Relaxed structures from a DFT study of interstitial Zn at the Ga core of the perfect 60° dislocation in GaAs (F-43m)

They can include metastable forms and reference structures, such as a clean host or a free molecule. Learned potentials proposed many of the starting structures, and made any amorphous part.

The defect in the dipole's cell (As288Ga288Zn, charge +2), relaxed in r2SCAN:
577
Lattice="18.9511 -19.7375 -0.8986 22.6495 19.7375 0.508 0 0 16.0337" pbc="T T T"
As 24.806 -0.401 -0.235
As 22.964 -3.72 0.007
Ga 18.319 -2.877 -0.004
Ga 25.224 -2.828 -0.009
Ga 23.153 -6.18 0.144
Zn 27.949 -4.411 0.064
As 16.09 -3.756 0.085
As 30.256 -3.442 0.14
As 20.654 -16.861 0.213
Ga 23.032 -16.036 0.209
As 23.184 -13.568 0.238
As 25.574 -10.299 0.232
Ga 20.921 -9.459 0.224
As 20.856 -6.998 0.163
As 27.934 -6.969 0.212
Ga 16.261 -6.195 0.224
Ga 16.151 -16.018 0.271
As 16.283 -13.57 0.33
Ga 25.547 -12.799 0.253
Ga 18.587 -12.739 0.268
As 18.62 -10.285 0.268
Ga 27.935 -9.598 0.269
Ga 30.353 -6.057 0.271
Ga 14.068 -9.479 0.388
As 14.008 -7.058 0.392
Ga 11.641 -3.019 0.419
As 11.136 -0.644 0.387
As 11.784 -10.287 0.514
Ga 33.349 -2.626 0.541
Ga 9.473 -6.371 0.623
As 7.161 -7.051 0.728
As 9.469 -3.989 0.747
As 40.446 -0.433 0.668
As 33.582 -0.216 0.746
Ga 36.002 0.497 0.699
As 36.486 2.907 0.842
Ga 5.176 -2.86 0.878
Ga 32.14 3.979 1.011
Ga 34.447 7.048 0.963
As 5.715 -0.445 1.076
Ga 8.138 0.323 1.069
Ga 1.217 0.441 1.051
As 8.825 2.737 1.14
As 29.903 3.113 1.145
As 32.132 6.364 1.063
As 11.316 5.992 1.249
Ga 27.562 7.077 1.243
Ga 29.814 10.281 1.167
Ga 11.354 3.434 1.264
Ga 13.65 6.911 1.326
As 13.662 9.439 1.274
As 27.523 9.495 1.26
Ga 25.336 13.587 1.343
Ga 25.44 3.751 1.416
As 18.402 6.154 1.407
As 25.312 6.192 1.355
Ga 20.707 6.984 1.404
As 20.669 9.445 1.378
Ga 16.01 10.261 1.351
Ga 22.975 10.281 1.354
As 23.031 12.737 1.384
As 16.081 12.753 1.358
Ga 18.445 13.558 1.401
As 25.51 16.038 1.423
As 14.44 -0.547 1.54
As 16.246 2.835 1.46
As 23.204 2.871 1.503
Ga 18.545 3.689 1.489
As 18.65 16.022 1.467
Ga 21.027 16.869 1.471
As 21.347 -0.434 1.746
Ga 16.664 0.387 1.665
Ga 23.592 0.437 1.731
As 28.273 -0.336 1.774
As 19.499 -3.719 2.024
Ga 21.761 -2.869 1.985
As 26.561 -3.653 2.089
Ga 14.924 -2.93 2.071
Ga 30.288 0.909 2.051
Ga 19.552 -16.022 2.227
Ga 22.04 -12.743 2.245
As 22.083 -10.276 2.232
Ga 24.409 -9.474 2.239
As 17.413 -7.015 2.229
As 24.354 -6.994 2.164
Ga 19.685 -6.172 2.162
Ga 26.671 -6.187 2.247
Ga 28.961 -2.711 2.176
As 17.215 -16.875 2.264
As 19.712 -13.565 2.265
Ga 15.186 -12.724 2.349
As 29.124 -10.332 2.311
Ga 17.481 -9.46 2.278
As 31.488 -6.89 2.328
As 15.198 -10.292 2.378
Ga 12.867 -6.265 2.414
As 12.744 -3.853 2.402
Ga 10.639 -9.52 2.541
Ga 33.881 -6.142 2.456
As 10.612 -7.123 2.6
As 34.103 -3.655 2.586
Ga 36.541 -2.849 2.6
As 37.006 -0.417 2.699
Ga 39.389 0.431 2.686
Ga 6.075 -6.21 2.757
Ga 8.46 -3.099 2.793
Ga 32.583 0.751 2.809
As 6.16 -3.78 2.858
Ga 35.472 3.802 2.871
As 35.543 6.22 2.947
As 33.177 3.103 2.986
As 9.049 -0.732 3.096
As 2.283 -0.417 3.05
Ga 4.66 0.43 3.079
As 5.211 2.859 3.11
Ga 7.656 3.606 3.14
Ga 30.998 7.12 3.091
As 30.964 9.519 3.148
Ga 28.761 3.909 3.169
As 7.759 6.102 3.165
As 28.719 6.313 3.229
Ga 10.139 6.861 3.236
As 12.664 2.7 3.306
Ga 12.498 10.305 3.257
Ga 26.395 10.305 3.28
As 26.427 12.739 3.331
Ga 13.141 0.229 3.422
As 26.596 2.921 3.424
Ga 14.981 3.632 3.421
As 14.876 6.121 3.354
As 21.879 6.165 3.413
Ga 17.204 6.964 3.398
Ga 24.158 7.011 3.364
As 17.181 9.442 3.365
As 24.112 9.457 3.35
Ga 19.511 10.263 3.383
As 19.579 12.729 3.404
Ga 21.911 13.565 3.399
Ga 24.447 16.888 3.444
As 19.758 2.863 3.519
Ga 22.028 3.712 3.492
As 22.112 16.022 3.467
As 17.888 -0.444 3.717
Ga 20.141 0.418 3.712
Ga 27.045 0.513 3.736
As 24.819 -0.41 3.776
As 22.98 -3.717 4.016
Ga 18.319 -2.877 4.006
As 16.09 -3.756 4.094
Ga 25.245 -2.829 4.105
As 20.656 -16.86 4.223
Ga 23.034 -16.032 4.219
As 23.191 -13.563 4.248
As 25.601 -10.284 4.246
Ga 20.92 -9.458 4.235
As 20.86 -6.996 4.173
As 27.964 -6.93 4.235
Ga 16.261 -6.195 4.233
Ga 23.16 -6.181 4.162
As 30.351 -3.431 4.206
Ga 16.137 -16.029 4.281
As 16.279 -13.577 4.339
Ga 25.552 -12.78 4.264
Ga 18.583 -12.742 4.277
As 18.619 -10.287 4.277
Ga 27.942 -9.458 4.291
Ga 30.302 -5.989 4.292
Ga 14.068 -9.478 4.397
As 14.007 -7.057 4.401
Ga 11.641 -3.019 4.427
As 11.136 -0.644 4.395
As 11.785 -10.285 4.523
Ga 32.902 -2.702 4.53
Ga 9.474 -6.371 4.631
As 7.161 -7.051 4.736
As 40.449 -0.434 4.682
Ga 35.943 0.462 4.711
As 9.469 -3.989 4.755
As 33.522 -0.296 4.758
Ga 5.176 -2.86 4.888
As 36.472 2.88 4.852
Ga 32.141 3.982 5.024
Ga 34.447 7.05 4.974
As 5.715 -0.445 5.086
Ga 8.138 0.323 5.078
Ga 1.218 0.442 5.062
As 8.825 2.737 5.149
As 32.133 6.367 5.072
As 29.907 3.113 5.152
Ga 29.814 10.281 5.175
Ga 11.354 3.437 5.273
As 11.316 5.994 5.262
Ga 13.649 6.916 5.335
Ga 27.562 7.078 5.251
As 13.658 9.443 5.287
As 27.523 9.495 5.268
Ga 25.44 3.751 5.422
As 18.401 6.155 5.416
As 25.313 6.192 5.363
Ga 20.707 6.986 5.412
As 20.669 9.446 5.388
Ga 16.005 10.266 5.361
Ga 22.975 10.281 5.362
As 23.031 12.737 5.394
As 16.071 12.757 5.374
Ga 18.437 13.554 5.412
Ga 25.336 13.587 5.352
As 25.51 16.037 5.433
As 14.439 -0.546 5.548
As 16.245 2.836 5.468
As 23.205 2.869 5.51
Ga 18.545 3.69 5.497
As 18.662 16.017 5.497
Ga 21.032 16.868 5.488
Ga 16.663 0.388 5.673
Ga 23.601 0.435 5.742
As 21.353 -0.436 5.753
As 28.276 -0.344 5.785
As 19.502 -3.718 6.031
Ga 21.767 -2.874 5.996
As 26.603 -3.656 6.068
Ga 14.923 -2.93 6.079
Ga 28.948 -2.748 6.129
Ga 30.276 0.915 6.086
Ga 19.547 -16.023 6.234
As 22.088 -10.272 6.239
Ga 24.414 -9.462 6.238
As 17.413 -7.015 6.237
As 24.379 -6.982 6.172
Ga 19.686 -6.172 6.169
Ga 26.699 -6.142 6.201
As 17.21 -16.879 6.271
As 19.712 -13.565 6.273
Ga 22.04 -12.739 6.252
As 29.118 -10.324 6.305
Ga 17.48 -9.461 6.287
As 31.476 -6.884 6.32
Ga 15.184 -12.726 6.357
As 15.197 -10.294 6.386
Ga 12.867 -6.264 6.423
As 12.744 -3.852 6.411
Ga 10.639 -9.519 6.55
Ga 33.856 -6.119 6.468
As 34.025 -3.634 6.526
As 10.611 -7.123 6.609
Ga 36.47 -2.852 6.588
As 36.985 -0.426 6.702
Ga 39.372 0.427 6.691
Ga 6.076 -6.21 6.765
Ga 8.462 -3.099 6.802
Ga 32.577 0.744 6.807
As 6.161 -3.78 6.866
Ga 35.47 3.798 6.876
As 33.177 3.095 6.993
As 35.542 6.217 6.955
As 9.05 -0.732 7.104
As 2.284 -0.417 7.06
Ga 4.66 0.432 7.089
As 5.212 2.86 7.119
Ga 7.656 3.612 7.148
Ga 30.997 7.122 7.1
Ga 28.762 3.91 7.173
As 7.761 6.106 7.173
As 28.72 6.314 7.237
Ga 10.137 6.879 7.244
As 30.964 9.52 7.157
As 12.664 2.702 7.315
Ga 12.485 10.316 7.268
Ga 26.395 10.305 7.289
As 26.427 12.739 7.34
Ga 13.141 0.23 7.431
As 26.596 2.923 7.431
Ga 14.981 3.635 7.429
As 14.875 6.123 7.362
As 21.879 6.166 7.42
Ga 17.202 6.966 7.407
Ga 24.159 7.011 7.37
As 17.179 9.444 7.374
As 24.113 9.457 7.359
Ga 19.51 10.263 7.392
As 19.576 12.728 7.415
Ga 21.908 13.563 7.408
As 19.758 2.863 7.525
Ga 22.028 3.714 7.496
As 22.115 16.02 7.481
Ga 24.448 16.888 7.455
As 17.888 -0.444 7.723
Ga 20.141 0.419 7.713
Ga 27.033 0.512 7.729
As 24.815 -0.422 7.782
As 22.999 -3.708 8.021
Ga 18.317 -2.877 8.01
Ga 25.294 -2.856 8.014
As 16.088 -3.756 8.101
As 20.654 -16.86 8.23
Ga 23.033 -16.03 8.226
As 25.604 -10.28 8.247
Ga 20.921 -9.456 8.24
As 20.864 -6.995 8.179
As 27.955 -6.92 8.221
Ga 16.26 -6.195 8.24
Ga 23.164 -6.172 8.155
As 30.337 -3.427 8.196
Ga 16.134 -16.031 8.288
As 16.278 -13.579 8.346
As 23.191 -13.562 8.254
Ga 25.552 -12.775 8.269
Ga 18.582 -12.742 8.285
As 18.62 -10.286 8.285
Ga 27.946 -9.446 8.286
Ga 30.294 -5.984 8.286
Ga 14.067 -9.479 8.405
As 14.007 -7.058 8.409
Ga 11.641 -3.019 8.436
As 11.137 -0.644 8.403
As 11.784 -10.286 8.531
Ga 32.888 -2.724 8.519
Ga 9.474 -6.371 8.64
As 7.162 -7.05 8.745
As 40.44 -0.435 8.685
Ga 35.93 0.456 8.715
As 9.47 -3.989 8.764
As 33.514 -0.309 8.76
Ga 5.178 -2.86 8.896
As 36.469 2.875 8.859
Ga 32.141 3.979 9.028
Ga 34.447 7.048 8.98
As 5.717 -0.444 9.094
Ga 8.139 0.325 9.086
Ga 1.213 0.442 9.068
As 32.133 6.364 9.08
As 8.826 2.739 9.156
As 29.906 3.113 9.159
Ga 29.815 10.282 9.184
Ga 11.353 3.441 9.281
As 11.315 5.997 9.266
Ga 13.647 6.919 9.342
Ga 27.563 7.076 9.259
As 13.656 9.446 9.291
As 27.523 9.494 9.277
Ga 25.439 3.754 9.426
As 18.401 6.155 9.424
As 25.313 6.194 9.371
Ga 20.707 6.985 9.42
As 20.669 9.445 9.396
Ga 16 10.273 9.368
Ga 22.975 10.28 9.371
As 23.031 12.735 9.402
As 16.064 12.764 9.376
Ga 18.428 13.56 9.419
Ga 25.336 13.586 9.361
As 25.514 16.036 9.442
As 16.246 2.836 9.476
As 23.203 2.876 9.515
Ga 18.545 3.69 9.504
As 18.629 16.023 9.484
Ga 21.009 16.867 9.489
As 14.44 -0.546 9.556
Ga 16.664 0.388 9.68
Ga 23.593 0.443 9.727
As 21.348 -0.434 9.758
As 28.273 -0.344 9.783
As 19.498 -3.719 10.034
Ga 21.761 -2.872 9.981
As 26.601 -3.658 10.053
Ga 14.924 -2.93 10.087
Ga 28.942 -2.749 10.114
Ga 30.274 0.913 10.085
Ga 19.547 -16.023 10.241
As 22.088 -10.273 10.245
Ga 24.414 -9.463 10.236
As 17.412 -7.016 10.244
As 24.377 -6.983 10.171
Ga 19.685 -6.173 10.171
Ga 26.696 -6.143 10.189
As 17.209 -16.879 10.279
As 19.712 -13.565 10.281
Ga 22.04 -12.74 10.258
As 29.117 -10.323 10.305
Ga 17.479 -9.461 10.293
As 31.474 -6.884 10.318
Ga 15.184 -12.727 10.364
As 15.197 -10.294 10.394
Ga 12.867 -6.264 10.431
As 12.744 -3.852 10.419
Ga 33.854 -6.118 10.474
As 34.019 -3.633 10.531
Ga 10.639 -9.519 10.558
As 10.612 -7.123 10.617
Ga 36.465 -2.853 10.592
As 36.985 -0.427 10.705
Ga 39.372 0.426 10.697
Ga 6.076 -6.21 10.774
Ga 8.462 -3.099 10.81
Ga 32.578 0.743 10.801
As 6.162 -3.78 10.875
Ga 35.469 3.797 10.881
As 33.176 3.094 11
As 35.542 6.216 10.963
As 9.05 -0.732 11.112
As 2.283 -0.417 11.064
Ga 4.66 0.432 11.095
As 5.212 2.86 11.125
Ga 30.998 7.12 11.107
Ga 7.656 3.612 11.155
Ga 28.764 3.908 11.181
As 7.76 6.106 11.178
As 28.72 6.312 11.247
Ga 10.137 6.879 11.248
As 30.965 9.519 11.165
As 12.665 2.701 11.322
Ga 12.484 10.315 11.273
Ga 26.395 10.305 11.297
As 26.428 12.739 11.348
Ga 13.141 0.23 11.438
As 26.595 2.927 11.438
Ga 14.981 3.634 11.437
As 14.876 6.122 11.369
As 21.879 6.165 11.429
Ga 17.202 6.967 11.414
Ga 24.159 7.01 11.379
As 17.178 9.445 11.379
As 24.113 9.457 11.367
Ga 19.509 10.264 11.399
As 19.575 12.729 11.417
Ga 21.907 13.563 11.414
As 19.757 2.863 11.534
Ga 22.028 3.713 11.505
As 22.11 16.02 11.478
Ga 24.446 16.888 11.458
As 17.887 -0.444 11.732
Ga 20.14 0.419 11.72
Ga 27.031 0.518 11.717
As 24.803 -0.395 11.78
Ga 25.219 -2.826 11.904
As 22.965 -3.718 12.024
Ga 18.319 -2.877 12.018
Ga 23.156 -6.182 12.147
As 16.09 -3.756 12.109
As 20.655 -16.86 12.236
Ga 23.034 -16.032 12.233
As 25.6 -10.285 12.25
Ga 20.919 -9.46 12.245
As 20.857 -6.998 12.185
As 27.963 -6.931 12.208
Ga 16.261 -6.195 12.248
As 30.337 -3.432 12.185
Ga 16.136 -16.029 12.296
As 23.19 -13.564 12.261
Ga 25.552 -12.781 12.275
Ga 18.582 -12.742 12.292
As 18.618 -10.287 12.293
Ga 27.941 -9.46 12.283
Ga 30.299 -5.987 12.284
As 16.278 -13.578 12.354
Ga 14.068 -9.479 12.413
As 14.007 -7.058 12.417
Ga 11.642 -3.019 12.445
As 11.137 -0.643 12.412
As 11.784 -10.286 12.539
Ga 32.89 -2.701 12.517
Ga 9.474 -6.371 12.649
As 40.447 -0.434 12.689
Ga 35.945 0.461 12.72
As 7.162 -7.051 12.754
As 9.47 -3.989 12.773
As 33.524 -0.3 12.759
Ga 5.176 -2.86 12.903
As 36.471 2.879 12.865
Ga 32.14 3.977 13.034
Ga 34.446 7.048 12.988
As 5.715 -0.445 13.101
Ga 8.138 0.323 13.094
Ga 1.217 0.442 13.074
As 32.132 6.362 13.088
As 8.825 2.737 13.164
As 29.905 3.107 13.171
Ga 29.815 10.281 13.192
Ga 11.354 3.437 13.288
As 11.316 5.994 13.27
Ga 13.65 6.915 13.35
Ga 27.563 7.077 13.267
As 13.658 9.441 13.294
As 27.523 9.494 13.285
Ga 25.439 3.751 13.437
As 18.402 6.154 13.431
As 25.313 6.192 13.38
Ga 20.707 6.985 13.429
As 20.669 9.445 13.403
Ga 16.004 10.269 13.375
Ga 22.975 10.281 13.379
As 23.031 12.736 13.408
As 16.068 12.761 13.379
Ga 18.434 13.555 13.426
Ga 25.336 13.587 13.368
As 25.51 16.037 13.447
As 16.246 2.835 13.484
As 23.203 2.874 13.526
Ga 18.545 3.689 13.513
As 18.648 16.02 13.476
Ga 21.024 16.868 13.492
As 14.44 -0.547 13.565
Ga 16.664 0.387 13.689
Ga 23.589 0.441 13.746
As 21.345 -0.433 13.769
As 28.255 -0.322 13.791
As 19.498 -3.719 14.046
As 26.53 -3.665 14.037
Ga 21.758 -2.868 14.001
Ga 28.905 -2.711 14.04
Ga 26.653 -6.2 14.14
Ga 14.924 -2.93 14.096
Ga 30.279 0.906 14.099
Ga 19.551 -16.023 14.249
Ga 24.406 -9.48 14.237
As 24.341 -6.999 14.183
Ga 19.685 -6.172 14.182
As 17.214 -16.876 14.286
As 19.711 -13.565 14.289
Ga 22.039 -12.745 14.265
As 22.081 -10.278 14.254
As 29.126 -10.333 14.299
Ga 17.48 -9.461 14.302
As 17.413 -7.016 14.253
As 31.486 -6.895 14.308
Ga 15.185 -12.726 14.372
As 15.197 -10.293 14.402
Ga 12.867 -6.265 14.439
As 12.745 -3.853 14.428
Ga 33.873 -6.139 14.489
As 34.065 -3.645 14.5
Ga 10.639 -9.52 14.566
As 10.612 -7.123 14.626
Ga 36.522 -2.849 14.591
As 37.004 -0.419 14.711
Ga 39.388 0.43 14.703
Ga 6.075 -6.21 14.782
Ga 8.461 -3.099 14.818
Ga 32.592 0.742 14.795
As 6.16 -3.78 14.883
Ga 35.47 3.8 14.887
As 33.176 3.096 15.009
As 35.542 6.218 14.971
As 9.05 -0.732 15.12
As 2.282 -0.417 15.074
Ga 4.659 0.43 15.103
As 5.211 2.859 15.134
Ga 30.998 7.12 15.115
Ga 7.656 3.607 15.163
Ga 28.763 3.909 15.189
As 7.759 6.102 15.186
As 30.964 9.519 15.174
As 12.664 2.7 15.33
As 28.719 6.313 15.254
Ga 10.139 6.861 15.256
Ga 12.499 10.302 15.282
Ga 26.395 10.305 15.306
Ga 13.141 0.229 15.447
As 26.595 2.925 15.45
Ga 14.981 3.632 15.446
As 14.876 6.12 15.377
As 21.879 6.165 15.438
Ga 17.204 6.964 15.422
Ga 24.159 7.01 15.388
As 17.181 9.443 15.386
As 24.112 9.457 15.375
Ga 19.511 10.263 15.408
As 19.578 12.729 15.426
As 26.427 12.739 15.356
Ga 21.91 13.564 15.422
As 19.758 2.863 15.543
Ga 22.028 3.712 15.517
As 22.111 16.021 15.488
Ga 24.447 16.888 15.467
As 17.887 -0.445 15.742
Ga 20.139 0.419 15.734
Ga 27.029 0.516 15.75
